Computed values

Compound  Space group  Method  Atomic volume [Å3/atom]
ordered In₀.₅Al₀.₅Bi  I4̄2d  r2SCAN  35.2